When the (001) surface plane of rock-salt ZrC (7.0 Å film) is calculated with DFT (PBEsol), the mean distance to the nearest neighbour is 2.279 Å, the distance between the film's outermost nuclei is 4.621 Å and the shortest distance between two atoms is 2.247 Å.